Simulation summary

Calculations on CuMoP2Se6 (space group C2/c, #15) with r²SCAN+rVV10 yield a formation energy of -0.22 eV per atom.
With PBEsol, we obtain for Pt7Al (space group Fm-3m) (at 4 GPa) (remark: doubtful) a DOS within ~0.2 eV of EF of 1.043 states/eV per atom.
Calculations on CoGe2Y (space group Cmcm, #63) with r2SCAN yield a ΘD (elastic) of 315.0 K.
With r2SCAN, we obtain for Ca3SiO (space group Imma) (-2% uniaxial strain along [100]) a strain-induced change in total energy of 3.604 meV per atom and a σ_uniaxial (tensile > 0) of -2.675 GPa.
Calculations on β-MoNi4 with WC yield a DOS within ~0.2 eV of EF of 1.038 states/eV per atom.
With SevenNet-0 (machine-learned potential), we obtain for AgSr5 (space group P4/mmm, #123) a mean atomic volume of 46.1 Å3/atom.
With mBEEF, we obtain for GeMn2 (space group P63/mmc, #194) (uniaxial strain ε = -2% along [0001]) a magnetization M of 2.10 μB per atom.
Calculations on Mo3S2Se4Te2W (space group Pm, #6) with r²SCAN+rVV10 yield a formation energy of -0.64 eV per atom.
With r2SCAN, we obtain for LaNaO6Ti2 (space group P4/mmm, #123) a mean atomic volume of 11.7 Å3/atom.
Calculations on AlCuNi (space group Imma, #74) with LDA yield a DOS within ~0.2 eV of EF of 0.484 states/eV per atom.
With HSE06+D3, we obtain for C3H12AlN (space group R3m, #160) (lattice parameters set to C3H12GaN values) a computed band-gap energy of 6.65 eV.
Calculations on VCo3 (space group P63/mmc) with HSE06 yield a DOS within ~0.4 eV of EF of 0.340 states/eV per atom.
With vdW-DF-C09, we obtain for SiH8 (space group I-4m2) (at 1 GPa) a mh* (harmonic average over directions) of 2.041 m_0.
With PBEsol, we obtain for Mg2BiI (space group P4/mmm) a C44 of 19.70 GPa.
Calculations on ordered Hg0.4Cd0.6Te (space group R3m, #160) (biaxially strained by +1% in the (11-20) plane) with HSE06 yield a mean atomic volume of 35.8 Å3/atom.
With PBEsol, we obtain for Ni2PtSi4Ti (space group Pm, #6) (uniaxial strain ε = -1% along [001]) a mean atomic volume of 13.5 Å3/atom.
With PET-OMat-S (machine-learned potential), we obtain for AlCZr3 (space group Pm-3m, #221) an isotropic shear modulus μ (Hill approximation) of 75.49 GPa, an E_Hill of 190.1 GPa, a C11 of 244.2 GPa, a C12 of 75.20 GPa, a C44 of 70.01 GPa and a Hill-averaged Poisson ratio of 0.259.
With r2SCAN, we obtain for Ga2In (space group I4/mmm, #139) (uniaxial strain ε = +3% along [100]) a unit-cell parameter c of 12.39 Å, a crystal density of 6.752 g cm⁻³, a mean nearest-neighbor separation of 2.946 Å, a shortest In nearest-neighbour distance of 3.120 Å and a d_max from In to its first coordination shell of 3.235 Å.
With HSE06, we obtain for HgNb3Ta2 (space group Cmmm, #65) a B0 of 178 GPa.
Calculations on AgNaSiTe4Zn (space group I-4, #82) with HSE06 yield a mean atomic volume of 31.7 Å3/atom.
Calculations on Hf3Zr3CoSb2 (space group P-62m) with sX-LDA yield a computed band-gap energy of 0.00 eV.
With r2SCAN, we obtain for ordered InAs0.875Sb0.125 (space group P-4m2, #115) a cell length a of 8.728 Å, a unit-cell parameter c of 6.158 Å, a crystal density of 5.538 g cm⁻³, a mean nearest-neighbor separation of 2.656 Å, a shortest As nearest-neighbour distance of 2.642 Å and a d_max from As to its first coordination shell of 2.670 Å.
Calculations on tetradymite-type Bi2SeTe2 (uniaxial strain ε = +1.5% along [11-20]) with PET-MAD-S 1.6+D3(BJ) (machine-learned potential) yield a strain-induced change in total energy of 1.004 meV per atom and a σ_uniaxial (tensile > 0) of 0.648 GPa.
Calculations on Cl2Mg2Te (space group P-3m1, #164) with r²SCAN+rVV10 yield a formation energy of -1.63 eV per atom.
With PET-OMat-S (machine-learned potential), we obtain for Pb3CdSSe3 (space group P4mm) (remark: without LO-TO splitting) a maximum zone-center phonon frequency (no LO-TO splitting) of 163 cm⁻¹.
Calculations on Ca2S2Se2Sn (space group I4/mmm, #139) with r²SCAN+rVV10 yield a computed band-gap energy of 0.00 eV.
Calculations on TaMoCo (space group P3m1) with PBEsol yield a DOS within ~0.2 eV of EF of 1.166 states/eV per atom, a Fermi velocity averaged over the Fermi surface of 3.277 10⁵ m/s, a spin polarization around the Fermi energy of -9.95 % and a largest local magnetic moment (spin contribution) of 0.608 Bohr magnetons.
Calculations on Na3Mn2BiO6 (space group C2) with r2SCAN yield a mean atomic volume of 12.2 Å3/atom.
Calculations on Cu4HfYZr6 (space group I4mm, #107) with LDA (remark: doubtful: it includes the strain energy of another functional's geometry) yield a formation energy of -0.09 eV per atom.
Calculations on GaBiO2 (space group C2/m) with MACE-MPA-0 (machine-learned potential) yield a formation energy of -1.43 eV per atom.
Calculations on NaPb2RbSb2 (space group P3m1, #156) with HSE06 yield a formation energy of -0.31 eV per atom.
Calculations on Ca4CuPdZn2 (space group P-6m2, #187) with rVV10 yield a formation energy of -0.32 eV per atom.